Within r2SCAN+rVV10, the reaction O-SbCl2* + H2S → O-SbCl(SH)* + HCl (co-reactant's ligand exchange; following O-H* + SbCl3 → O-SbCl2* + HCl; the grafted Sb is bonded to one O of the surface) on α-cristobalite SiO2(101) with 4.9 single silanols per nm² (1.63 nm² cell) (remark: this method missed its lab check on barriers; a higher saddle may lie on the way) is found to have a surface reaction barrier from the adsorbed reactant, E_act of 0.66 eV, a transition-state energy relative to the separated reactants of 0.19 eV, a backward barrier from the adsorbed products of 0.19 eV and an overall activation energy, largest rise from any state to a later one, with desorption included of 0.79 eV.

Within DFT-HSE06, C on O's site in wurtzite ZnO in P63mc (charge +4, C relaxed off the site, like an interstitial beside a vacancy) (remark: from a small supercell, whose images affect the defect strongly; rough, as an atom is too loosely held to be harmonic; the force constants are rough) is found to have a longitudinal spring constant between carbon and its nearest oxygen atom among the neighbors of its relaxed and initial positions of 111.9 eV/Å², a longitudinal spring constant between carbon and its nearest zinc atom among the neighbors of its relaxed and initial positions of 2.2 eV/Å², a C–Zn bond-stretching force constant k (2nd–3rd closest Zn among the neighbours of C and of its original site) of 0.0 eV/Å² and a C–Zn stretching force constant for the 4th nearest Zn among the neighbors of C and of its initial site of 0.2 eV/Å².